{"compound": "zinc silicon nitride", "space_group": "R3m", "method": "PBE+D4", "V/N [Å^3/atom]": 10.6}
{"compound": "LaNaSeTe", "space_group": "R3m", "method": "PBEsol", "formation energy from the elements [eV atom⁻¹]": -1.57}